Crystal, Space group, System, Functional, Remark, Result
monoclinic HfO2, P21/c, "Nb on Hf's site next to Sr on Hf's site, charge 0, spin 1/2, about C1 symmetry, nucleus: Hf with 7 O at 2.02 to 2.46 Å, 2.03 Å from the atom with the most spin", DD-PBE0 on HSE06 geometries, this charge is never the stable one; the isotropic part lacks core polarization, ¹⁷⁷Hf isotropic hyperfine parameter a_iso -23.0 MHz; dipolar ¹⁷⁷Hf hyperfine coupling constant T (A∥ = a_iso + 2T) -0.89 MHz
"initially bare Rh(100), after adsorbing 0.9 S per nm²", -, 1.15 nm² cell, r2SCAN+rVV10, its electronic state is in doubt; this method missed its lab check on level shifts, work function 5.24 eV; shift in work function (ΔΦ) caused by the surface modification 0.04 eV
"Si0.5Ge0.5(100)-p(2×2) (clean, asymmetric-dimer model)", -, "surface Ge atom (bonded to Si and Ge, and to F and N of the adsorbate; 0.4 Å below the adsorbate-free surface's top heavy atom) beside reacted NF3 (split into FN (on Ge and Si), F (on Si) and F (on Ge)), at a coverage of 0.82/nm²", r2SCAN ΔSCF on r2SCAN+rVV10 geometries, one random arrangement of the alloy; a 3p hole stands in for the 3d one; other products may be lower, "Ge 3d5/2 BE (vs. E_vac of the adsorbate-free surface, one-point calibration to experiment) 35.21 eV; Ge 3d5/2 chemical shift referenced to the substrate's own Ge 3d5/2 line 1.29 eV; initial-state part of BE(Ge 3d5/2) − BE(substrate Ge 3d5/2) 0.80 eV; ΔBE_final(Ge 3d5/2) vs. substrate peak 0.49 eV"
a-Si4O5N2, -, "reaction Si-O + HCl → Si-Cl + H-O of one molecule with one Si-O bond, at one 1.64 Å bond selected for low transition-state and product energies, attacked Si coordinated by 3 O and 1 N, leaving O by 2 Si, Si–O–Si angle 94°", transition-state theory on r2SCAN+rVV10, not checked against measurements; a learned potential made the glass; may be several orders of magnitude too high; no tunnelling or back reaction, "log10 rate coefficient (s⁻¹, molecule already at the bond, 25 °C) 2.8; log10 of the rate in s⁻¹, normalized per bond, at the equilibrium gas loading for 1 bar and 25 °C 2.7"
amorphous SiO2 with 4.1 OH per nm², -, "band of the antisymmetric Si-O stretch of O bonded to two Si (one mode per cell) at the reacting site after the step O-H* + SiMe3(NEt2) → O-SiMe2(NEt2)* + CH4, 1.5 nm² cell", r2SCAN+rVV10, "not checked against measurements; one small patch, and a learned potential made the glass; the product may have lower forms", IR intensity per cell with the field normal to the surface 300 km/mol
bare Al(100) slab, -, "one impact of a neutral 50 eV Ar atom, incidence: normal, aim offset: 0.1 Å from the highest Al, impact parameters: 0.10 Å (Al, top) and 1.90 Å (Al, 2.1 Å below top), slab: 0 K, depth origin: highest host atom (negative = above)", r2SCAN molecular dynamics, "one trajectory, not a mean", kinetic energy of the projectile at t = 0.8 fs 50.02 eV; kinetic energy of the projectile at t = 5 fs 49.96 eV; kinetic energy of the projectile at t = 9.2 fs 49.48 eV; kinetic energy of the projectile at t = 13.4 fs 47.30 eV; kinetic energy of the projectile at t = 18 fs 28.90 eV; kinetic energy of the projectile at t = 19.1 fs 20.02 eV
"bare θ-TaN(0001), ending in Ta", -, "ordered monolayer of the phosphonic acid C8H19O3P (R-PO(OH)2 → RPO3H* + ½ H2, R = octyl), Γ = 3.36 molecules nm⁻², 1/cell", rev-vdW-DF2, "this kind of calculation missed its lab check; a packing that reacted further is lower, so the layer may not last", "film thickness from the topmost atom of the uncoated substrate to the topmost atom of the monolayer, ignoring hydrogen 9.4 Å"
Si, -, "substitutional As dopant next to a substitutional Pt dopant, M_tot = 0 μ_B at q = +1, M_tot = 1 μ_B at q = 0", r²SCAN, -, ΔQ (+1/0) 1.50 amu^½ Å; largest atomic displacement between the +1 and 0 charge states 0.10 Å
amorphous In-Ga oxide (In:Ga = 1:1), -, "Ga atom (with a share of the trapped electrons; neighbours O at 1.87, 1.89 and 1.89 Å; nearest metal Ga at 2.40 Å; 3.89 Å from the defect) at interstitial H (charge -1; as a hydroxyl; nearest metals Ga at 2.6 Å, In at 2.6 Å, In at 2.6 Å, Ga at 3.1 Å and In at 3.2 Å)", LAK ΔSCF on r2SCAN geometries, "not checked against measurements; a learned potential made the glass; it may ionize in a larger cell; metals trap two of the electrons, and in HSE06 such forms are almost never as stable as charge +1; includes a lasting rearrangement of the glass; without the cell's charged background, about 0.2 eV higher per unit of positive charge", XPS chemical shift ΔEb of the Ga 2p level relative to its mean in the defect-free film -1.04 eV
dissociation of adsorbed CH3CH2NHCH3 into adsorbed CH3CHNHCH3 and H on the Co/Si-terminated CoSi2(110) surface, -, -, harmonic transition-state theory on r2SCAN+rVV10//rev-vdW-DF2, the same calculation in rev-vdW-DF2 missed its lab check on barriers, "200 °C forward rate constant, log10(k/s⁻¹) 4.9; 300 °C forward rate constant, log10(k/s⁻¹) 6.2; 400 °C forward rate constant, log10(k/s⁻¹) 7.1; log10 of the backward rate constant in site⁻¹ s⁻¹ at 300 °C and unit coverages 3.5; log10 of the probability of reaction per surface impingement from the gas at 300 °C -0.3"
vacancy on the C site near the SiO2-on-4H-SiC(11-20) interface, -, "4H-SiC region, 0.7 Å from interface no. 1, 4 Si in the site's first coordination shell", TASK, one site in one model; the defect moves or rebonds away from this site; includes a wider rearrangement of the stack; the same calculation in HSE06 missed its lab check, defect effective U parameter centered on charge state 0 2.28 eV; defect effective U parameter centered on charge state -1 0.30 eV
IrH(PF3)4* dissociation to Ir(PF3)4* + H* on N/Ir(111) with 3.7 N atoms/nm², -, in-plane cell area 1.61 nm², optB88-vdW//rev-vdW-DF2, "the same calculation in rev-vdW-DF2 missed its lab check on clean surfaces' barriers; the barrier may be too low, as DFT didn't follow the whole path; any barrier to entering the layer is left out", apparent activation energy relative to the gas-phase reactant -0.42 eV
AlH(CH3)2 on the Al-terminated (110) surface of Al3Ta precovered with 17.2 F/nm², -, in-plane cell area 1.4 nm², optB88-vdW//rev-vdW-DF2, the same calculation in rev-vdW-DF2 missed its lab check on clean surfaces; the surface itself rearranges; an adsorbed state may be short-lived; it may split as it lands; the layer has a lower arrangement that the search missed; may include a further rebuilding of the surface; the layer is metastable, adsorption energy E_ads (negative = bound) -0.43 eV
2H-MoSe2, -, Ir replacing Mo, r2SCAN+rVV10 with HSE06 band edges, a lower state may be missing; such peaks were too low in GaN, peak photon energy emitted if electron capture by the +1 charge state is radiative 0.69 eV
amorphous In-Ga-Zn oxide (In:Ga:Zn = 1:3:6), -, "In atom (bonded to 5 O at 2.02 to 2.20 Å), defect-free, quenched sample 7", LAK on r2SCAN geometries, "such values missed their lab check, which had only other elements; a learned potential made the glass", QCC C_Q for In-115 165 MHz
amorphous oxide with a metal composition of In:Ga:Zn = 3:1:1, -, "In atom (bonded to 6 O; 2.94 Å from the defect) at an O vacancy with one H 2.7 Å away (charge -1; as H on metal; the missing O was bonded to 2 In and 1 Ga; the metals nearest to the vacant site are In at 1.5 Å, Ga at 1.7 Å, In at 2.9 Å, Zn at 3.2 Å and In at 3.3 Å)", LAK on r2SCAN geometries, "such values missed their lab check, which had only other elements; a learned potential made the glass; metals trap two of the electrons, and in HSE06 such forms are almost never as stable as charge +1; includes a lasting rearrangement of the glass", QCC C_Q for In-115 177 MHz